DFT results

According to r2SCAN, Ti5Bi4 [I4/m] has a total DOS at the Fermi energy calculated with SOC of 0.58 per eV per atom. According to r²SCAN+U, Sr2UAmO6 [No. 14] has a m_e* (DOS) of 3.3 m_e, a conduction-band effective DOS at room temperature of 1.5e+20 cm^-3, a separation between the lowest conduction band and the next one of the same spin of 0.00 eV, an energy of the opposite-spin conduction band minimum above the CBM of 1.49 eV, a m_h* of 12 m_e and an effective hole mass for density of states calculations of 9.5 m_e. According to r2SCAN, Sc2Pd8Au [C2/m] has a ΔH_f of -0.6 eV atom⁻¹. According to r²SCAN+U, BiMnPaO6 [P312] has a V_zz at the Bi nucleus of 11.6 ×10²¹ V/m², an asymmetry parameter of the electric field gradient at Bi of 0.00, an abs(C_Q) for Bi of 118 MHz, a position of the highest-frequency peak in the bismuth NQR spectrum of 19.7 MHz, a V_zz at the Mn nucleus of 0.115 ×10²¹ V/m² and an asymmetry parameter of the electric field gradient at Mn of 0.26. At the r2SCAN level, BaPrTcN4 [No. 11] shows an energy separation between the two highest valence bands of 0.17 eV. At the r2SCAN level, ZnGa2Al2 [Ibam] shows a spectral width of the hyperbolic regime of 0.00 eV and an average imaginary part of the interband relative permittivity (800–2500 nm) of 90. According to r2SCAN, Ca3Ag2InAl6 [No. 166] has a CIE 1976 lightness of 82, an a* (CIELAB colour) of -2, a b* (CIELAB color) of 0.00 and a CIELAB chroma C* of 2. At the r²SCAN shifted to the HSE06 gap level, YCrSe3 [No. 62] shows a refractive index n along [100] at λ = 589 nm of 3.65, a refractive index along the b axis at 589 nm of 3.61 and a refractive index at 589 nm for light polarized along c of 3.76. At the r²SCAN+rVV10 level, NaSrAg2Te4 [No. 107] shows an avg. Bader vol. (Na) of 10.3 Å³, an avg. Bader vol. (Ag) of 21.2 Å³, an avg. Bader vol. (Sr) of 19.5 Å³ and an avg. Bader vol. (Te) of 37.6 Å³. According to r2SCAN, Ni6PtSb [No. 225] has a cell volume per atom of 12 Å³/atom. According to HSE06, ScBeB14 [Imma] has a calculated energy band gap of 0.0 eV. At the r2SCAN level, La3AlSn2 [Pnma] shows a net spin moment of 0.0 Bohr magnetons per atom. According to r2SCAN, La6Ag2Zn [No. 164] has an occupation n_5d per La atom of 2.4, a centre of gravity of the occupied La 5d states with respect to the Fermi energy of -1.16 eV, an occupation n_4f per La atom of 0.1, a centre of gravity of the occupied La 4f states with respect to the Fermi energy of -0.80 eV, an occupation n_4d per Ag atom of 9.7 and a centre of gravity of the occupied Ag 4d states with respect to the Fermi energy of -4.97 eV. At the r2SCAN level, Hf3NiPd3As4 [Pm] shows a shortest Ni–As bond length of 2.40 angstrom, a shortest Pd–As bond length of 2.45 angstrom and a shortest Hf–As bond length of 2.62 angstrom. According to r2SCAN, BaEr2S4 [Pnma] (remark: 4f levels left out) has a calculated energy band gap of 2.1 eV. At the r²SCAN+rVV10 level, Sn2AsTe [No. 166] shows a reflectance dip wavelength of 520 nm and a reflectance at the dip of 69 %.